DFT results

According to r2SCAN+rVV10 on r2SCAN geometries, the recoil ejection of GeBr2 from the surface of initially bare Ge(100), with buckled dimers (p(2×2)), then modified (added Br: 12.5 per nm²) (kick along the outward normal to the group GeBr2 as a whole, which has 2 Ge-Ge bonds to the surface and whose Ge lies 1.57 Å below the highest atom, 1.28 nm² cell at 0 K) (remark: the same calculation in r2SCAN missed its lab check on differences between elements' cohesive energies) has a frozen-atom removal energy (to take neutral GeBr2 far away with every atom frozen) of 2.56 eV.
According to ωB97M-V/SMD//B3LYP-D4, aqueous H3O⁺ attack on the Si-O bond of the Si(C2H5)(CH3)2-OSiH3 cluster (silylated oxide or low-k film model) by acid hydrolysis (3 further explicit waters, etchant at 1 mol/L, direct path with no adduct) (remark: this method missed its lab check; probably too high, as the hydronium must stay beside the bond) has a Gibbs energy of the reactant complex relative to the separated reactants (25 °C) of 35.2 kJ/mol, a Gibbs energy of the transition state relative to the separated reactants (Si-O forms, Si-O breaks and 2 H transfers, 25 °C) of 97.6 kJ/mol and a Gibbs energy of the product complex relative to the separated reactants (25 °C) of 52.1 kJ/mol.
At the DFT-HSE06 level, a carbon–silicon defect pair (C(O)–Si(Zr)) in monoclinic zirconium dioxide (charge +1, spin 1/2, on the O site with 4 Zr at a mean 2.21 Å, about C1 symmetry, nucleus: O with 3 Zr at 2.07 to 2.14 Å, 2.74 Å from the atom with the most spin) (remark: this charge is never the stable one) shows a net p spin on the atom (in its PAW sphere) of 0.015 electrons.
According to DD-PBE0 on HSE06 geometries, a lanthanum–scandium defect pair (La(Hf)–Sc(Hf)) in ordered Hf0.5Zr0.5O2 in Pc, no. 7 (polar orthorhombic phase, Hf and Zr in alternate (001) planes, charge -1, spin 1/2, about C1 symmetry) (remark: this charge is never the stable one) has a net spin on all the Hf atoms of -0.01 electrons, a net spin on all the La atoms of 0.03 electrons, a net spin on all the O atoms of 0.99 electrons, a net spin on all the Sc atoms of -0.01 electrons and a net spin on all the Zr atoms of -0.01 electrons.
According to HSE06-D3(BJ)//r2SCAN+rVV10, the reaction Cl* + H* → HCl(g) (recombinative desorption) at two bonded surface atoms (In-Cl and As-H) on otherwise clean InAs(110) (1.57 nm² cell) (remark: r2SCAN+rVV10 missed its lab check on barriers) has an activation barrier of 1.29 eV and a reverse barrier (from the adsorbed products) of 0.40 eV.
At the DFT-HSE06 level, an iridium substitutional on cadmium in cadmium telluride (CdTe) shows a lowest stable charge of -1 e.
According to r2SCAN+rVV10//rev-vdW-DF2, Si-terminated TiSi(210) (lattice constants b < c < a) with adsorbed CCHCHCHC (remark: the same calculation in rev-vdW-DF2 missed its lab check) has a formation energy (against CH4(g) and H2(g)) of 6.71 eV.
According to DFT-HSE06, Si on B's site next to a vacancy of N in h-BN in P63/mmc (at the measured lattice, charge -1, spin 1/2, about C2 symmetry, nucleus: Si with 2 N at 1.85 to 1.86 Å and 2 B at 1.96 to 1.97 Å, part of the defect and with the most spin) (remark: the isotropic part lacks core polarization) has a principal ²⁹Si hyperfine value (smallest in size) of 21.1 MHz, a principal ²⁹Si hyperfine value (middle in size) of 22.9 MHz and a principal ²⁹Si hyperfine value (largest in size) of -119 MHz.